{"compound": "lithium lead lutetium telluride (Li3Pb2Lu3Te8)", "space_group": "#166", "method": "r2SCAN+rVV10 with the gap of HSE06, with independent particles", "film's extinction coefficient k at 248 nm": 2.02, "film's refractive index n at 248 nm": 2.56}
{"compound": "Hf1 Ir1 Pt1 Sb2 Sc1", "space_group": "#156", "method": "r2SCAN+rVV10 with the gap of HSE06, with independent particles", "film's extinction coefficient k at 248 nm": 2.04, "film's refractive index n at 248 nm": 2.89}
{"compound": "delta-uranium trioxide", "method": "r2SCAN with the gap of HSE06, with independent particles", "film's extinction coefficient k at 248 nm": 1.47, "film's refractive index n at 248 nm": 2.52}
{"compound": "Cu3ScO6", "space_group": "Cmmm", "method": "r2SCAN+U with the gap of HSE06, with independent particles", "film's extinction coefficient k at 248 nm": 1.65, "film's refractive index n at 248 nm": 1.28}
{"compound": "Bi3Pt3O11", "space_group": "Pn-3", "method": "r2SCAN, with independent particles", "film's extinction coefficient k at 248 nm": 1.62, "film's refractive index n at 248 nm": 3.19}
{"compound": "CuPdO2", "space_group": "Pmmm", "method": "r2SCAN, with independent particles", "film's extinction coefficient k at 248 nm": 1.00, "film's refractive index n at 248 nm": 2.30}
{"compound": "barium palladium oxide (BaPd2O4)", "space_group": "#88", "method": "r2SCAN, with independent particles", "film's extinction coefficient k at 248 nm": 0.92, "film's refractive index n at 248 nm": 1.71}
{"compound": "Ga4 O1 Se5", "space_group": "#1", "method": "r2SCAN with the gap of HSE06, with independent particles", "film's extinction coefficient k at 248 nm": 1.24, "film's refractive index n at 248 nm": 2.89}